Computed values

InGaZnO₄ with an amorphous structure, Ga atom (bonded to 4 O; 2.76 Å from the defect) at an O vacancy holding two H (charge 0; as two H on metals; the missing O was bonded to 3 In and 1 Zn; nearest metals Zn at 1.9 Å, In at 2.2 Å, In at 2.2 Å, In at 2.3 Å and Zn at 3.0 Å); r²SCAN (remark: not checked against measurements; a learned potential made the glass; with the core hole its sign may differ); initial-state ΔBE(Ga 1s) vs. the Ga mean in the defect-free film 0.14 eV; Ga 1s binding energy shift in the initial-state approximation, relative to the same atom without the defect 0.14 eV
amorphous gallium-zinc oxide (2:1 Ga:Zn), Ga atom (bonded to 4 O; 3.57 Å from the defect) at interstitial H (charge +1; as a hydroxyl; nearest metals Ga at 2.2 Å, Ga at 2.3 Å, Ga at 2.6 Å, Ga at 2.8 Å and Ga at 3.4 Å); r²SCAN (remark: not checked against measurements; a learned potential made the glass; without the cell's charged background, about 0.2 eV higher per unit of positive charge; with the core hole its sign may differ); initial-state ΔBE(Ga 1s) vs. the Ga mean in the defect-free film -0.12 eV; Ga 1s binding energy shift in the initial-state approximation, relative to the same atom without the defect -0.11 eV
amorphous In-Ga-Zn oxide (In:Ga:Zn = 1:3:2), Ga atom (bonded to 4 O; 3.38 Å from the defect) at an O vacancy (charge +2; the missing O was bonded to 1 Ga and 2 Zn; nearest metals Zn at 2.4 Å, Zn at 2.6 Å, Ga at 2.8 Å, Ga at 3.4 Å and Ga at 3.4 Å); r²SCAN (remark: not checked against measurements; a learned potential made the glass; without the cell's charged background, about 0.2 eV higher per unit of positive charge; with the core hole its sign may differ); initial-state ΔBE(Ga 1s) vs. the Ga mean in the defect-free film -0.03 eV; Ga 1s binding energy shift in the initial-state approximation, relative to the same atom without the defect -0.12 eV
Ga₂O₃ with an amorphous structure, Ga atom (bonded to 5 O; 2.96 Å from the defect) at an O vacancy holding one H (charge +1; as H on metal; the missing O was bonded to 3 Ga; nearest metals Ga at 1.8 Å, Ga at 1.9 Å, Ga at 2.4 Å, Ga at 3.3 Å and Ga at 3.6 Å); r²SCAN (remark: not checked against measurements; a learned potential made the glass; without the cell's charged background, about 0.2 eV higher per unit of positive charge; with the core hole its sign may differ); initial-state ΔBE(Ga 1s) vs. the Ga mean in the defect-free film -0.17 eV; Ga 1s binding energy shift in the initial-state approximation, relative to the same atom without the defect 0.03 eV